Crystal  Space group  Case  Functional  Remark  Result
4H-silicon carbide  P6_3mc  beryllium–hydrogen defect pair (Be_{Si}–H_{i}), 4H polytype, charge -1, on the Si site with 4 C at 1.89 to 1.90 Å, atom: C with 1 H at 1.08 Å and 3 Si at 1.86 Å, 1.1 Å from the defect  r2SCAN ΔSCF  such values missed their lab check  initial-state C 1s binding-energy shift with respect to the corresponding site in the pristine crystal -0.41 eV; ΔEB(C 1s) due to final-state effects (vs. the same site in the pristine host) 0.18 eV
clean m-HfO2(-111)  -  C atom (in C5HF6O2; bonded to O and 2 C; one of 2 alike) of reacted hexafluoroacetylacetone (enol) (split into C5HF6O2 (on Hf) and H (on O)), at a coverage of 0.76/nm²  r2SCAN ΔSCF on r2SCAN+rVV10 geometries  not checked against measurements; other products may be lower  initial-state part of the C 1s shift (relative to C bonded to O and 2 C in gaseous Hhfac, a mean over 2 such atoms) 0.08 eV
bare bixbyite Y2O3(111)  -  C atom (in C5H7O2; bonded to O and 2 C; one of 2 alike) of reacted acetylacetone (enol) (split into C5H7O2 (on Y) and H (on O)), coverage 0.52 per nm²  r2SCAN ΔSCF on r2SCAN+rVV10 geometries  not checked against measurements; other products may be lower  initial-state part of the C 1s shift (relative to C bonded to O and 2 C in gaseous Hacac, C-O 1.25 Å, C-C 1.43 to 1.50 Å) 0.55 eV
bare C54-TiSi2(001)  -  C atom (bonded to N and 3 C; one of 2 alike) of intact adsorbed SiH2(NHtBu)2, coverage 0.64 per nm²  r2SCAN ΔSCF on r2SCAN+rVV10 geometries  not checked against measurements; the thin slab distorts; the surface is metastable, as it has a lower form; at best metastable, as a reacted form is lower  initial-state part of the C 1s shift (relative to C bonded to N and 3 C in gaseous SiH2(NHtBu)2, after adding the adsorbate-free surface's work function) 0.85 eV
hydroxylated anatase TiO2(001), with 4.7 terminal OH per nm²  -  C atom (bonded to 2 O and C) of intact adsorbed EtCOOH, coverage 0.78 per nm²  r2SCAN ΔSCF on r2SCAN+rVV10 geometries  not checked against measurements; the real surface's full reconstruction is left out  initial-state part of the C 1s shift (relative to C bonded to 2 O and C in gaseous EtCOOH) 1.46 eV
diamond-cubic Ge  Fd-3m  Bi on Ge's site next to C on Ge's site, at the measured lattice, charge -1, atom: C with 3 Ge at 1.98 to 2.00 Å, part of the defect  r2SCAN ΔSCF  such values missed their lab check; one k-point can split like atoms by about 0.3 eV  C 1s initial-state CLS vs. C_Ge (q = 0) -1.36 eV
clean Al(111)  -  C atom (in C12H10Co2O6; bonded to 3 H and C; one of 3 alike) of reacted dicobalt hexacarbonyl tert-butylacetylene (rearranged), at a coverage of 0.91/nm²  r2SCAN ΔSCF on r2SCAN+rVV10 geometries  not checked against measurements; other products may be lower  initial-state part of the C 1s shift (relative to C bonded to 3 H and C in gaseous CCTBA, after adding the adsorbate-free surface's work function) -0.19 eV
bare Si(100), with buckled dimers (p(2×2))  -  C atom (in C6H7; bonded to H and 2 C; one of 4 alike) of reacted Pt(MeCp)Me3 (split into C8H13Pt (on Si) and CH3 (on Si)), coverage 0.85 per nm²  r2SCAN ΔSCF on r2SCAN+rVV10 geometries  not checked against measurements; other products may be lower  initial-state part of the C 1s shift (relative to C bonded to H, 2 C and Pt in gaseous Pt(MeCp)Me3, a mean over 4 such atoms) 0.89 eV